Computed values

* B-Nb₂O₅ (space group C2/c), carbon substitutional on oxygen, 8f site, 2-fold Nb coordination, ⟨d⟩ = 1.94 Å: HSE06 (remark: this charge state isn't settled) distance from the C atom to its nearest neighbour, Nb (charge -2) 1.84 Å, displacement of the C atom from the lattice site (charge -2) 0.36 Å